Calculated properties

Task: estimate the BEEF-vdW result for orthorhombic Nb5 Pd1 Ta1 Ti1 in Immm, #71.
Answer: calculated electronic band gap 0.00 eV

Task: estimate the r2SCAN result for Ag3ZrF7 in R3m.
Answer: calculated smallest valence-to-conduction band gap at the same k-point 1.937 eV

Q: What does optB86b-vdW give for tetragonal Fe2 Ga2 Ir2 Ta1 Zr1 in P4̄m2, #115?
A: The net spin moment is 0.13 μB/atom.

Q: What does SOGGA give for orthorhombic Ga2 Po4 Zn1 in Aem2, #39 (remark: doubtful: it includes the strain energy of another functional's geometry)?
A: The energy relative to the I4̄ ordering is 5.413 meV/atom.

Task: estimate the PET-OMat-S (machine-learned potential) result for Ba2IrAl in R3m.
Answer: single-crystal elastic constant C11 52.45 GPa, single-crystal elastic constant C12 26.20 GPa, single-crystal elastic constant C13 -1.34 GPa, single-crystal elastic constant C33 -1.53 GPa and single-crystal elastic constant C44 -0.41 GPa

Task: estimate the evGW0@r2SCAN result for Pb2GeF8 in C2/m.
Answer: calculated smallest valence-to-conduction band gap at the same k-point 7.929 eV

Task: estimate the r2SCAN result for tetragonal Mg2 Sr1 Zn2 in I4/mmm, #139.
Answer: volume 24.0 Å³/atom

Q: What does LDA give for tetragonal Cs1 Nb1 O4 Rb2 in I4̄, #82?
A: The calculated electronic band gap is 3.02 eV.

Task: estimate the PBEsol result for tetragonal Ag2 Au5 Mg1 in I4/mmm, #139 (-1.5% biaxial strain in the (100) plane).
Answer: electronic density of states near the Fermi level (within about 0.2 eV) 0.288 states/eV per atom, E_strain 2.476 meV/atom and mean in-plane stress (negative in compression) -1.789 GPa

Q: What does r2SCAN give for monoclinic As1 Ca2 O6 Ru1 in C2/m, #12?
A: The mean As-site bond distance (CN = 6) is 1.852 Å.

Task: estimate the r2SCAN50 result for monoclinic Ag1 Cd1 S4 Sb1 in C2, #5 (C2 order).
Answer: calculated electronic band gap 3.44 eV

Task: estimate the PET-MAD-S 1.6 (machine-learned potential) result for orthorhombic ordered Ba₀.₅Sr₀.₅ZrO₃ in Imm2, #44 (-2% uniaxial strain along [100]).
Answer: volume 14.2 Å³/atom

Task: estimate the PBEsol result for rhombohedral ordered CdS₀.₂₅Te₀.₇₅ in R3m, #160.
Answer: single-crystal elastic constant C33 73.65 GPa, single-crystal elastic constant C44 12.14 GPa, ν_VRH 0.355, aggregate compressional wave velocity VP 3.352 km s⁻¹, shear sound speed (polycrystalline) 1.591 km s⁻¹ and Debye temperature from elastic wave velocities 168.3 K

Q: What does SOGGA give for trigonal Ag1 In9 Ni5 in P31m, #157 (+2% biaxial strain in the (0001) plane, other dimensions held)?
A: The calculated electronic band gap is 0.00 eV.

Task: estimate the PBEsol result for Ca3PClBr2 in P4/mmm.
Answer: enthalpy of formation -1.95 eV per atom

Q: What does r2SCAN give for Pb3BeS4 in P4/mmm?
A: The volume is 24.8 Å³/atom.

Task: estimate the rMS-RPBEl result for hexagonal C2 Ga1 Hf4 Te1 in P6̄m2, #187.
Answer: volume 16.7 Å³/atom

Q: What does PET-OMAD-S (machine-learned potential) give for orthorhombic Ga1 N1 Zr3 in Cmcm, #63 (-2% uniaxial strain along [001])?
A: The E_strain is 4.585 meV/atom and the axial stress under uniaxial loading (tensile positive) is -4.362 GPa.

Task: estimate the PET-MAD-S 1.6 (machine-learned potential) result for tetragonal Ag2 La1 Pb2 in I4/mmm, #139.
Answer: volume 26.2 Å³/atom

Q: What does r2SCAN give for Ga3B2As5 in Imm2?
A: The hole effective mass (harmonic mean over directions) is 0.158 m_e.

Task: estimate the HSE06 result for a nanosheet of S3 Sn1 Te1 Zr1 (remark: doubtful).
Answer: vacuum work function 5.66 eV

Task: estimate the PBEsol result for cubic Cs1 Ga6 in Pm3̄m, #221.
Answer: bulk modulus K 34 GPa

Task: estimate the CHGNet 0.3.0 (machine-learned potential) result for PtSeO4 in Cmcm (remark: doubtful: the cell is unstable against strain in DFT).
Answer: modulus of rigidity (Hill average) 34.33 GPa, isotropic Young's modulus in the Voigt–Reuss–Hill (VRH) scheme 91.72 GPa, ν_VRH 0.336, aggregate compressional wave velocity VP 4.323 km s⁻¹, shear sound speed (polycrystalline) 2.150 km s⁻¹ and Debye temperature from elastic wave velocities 308.7 K

Q: What does PBEsol give for orthorhombic ordered Ta₀.₅Nb₀.₅RuIr₂ in Pmm2, #25 (on the lattice of TaNbRu2Co4)?
A: The electronic density of states near the Fermi level (within about 0.2 eV) is 0.529 states/eV per atom.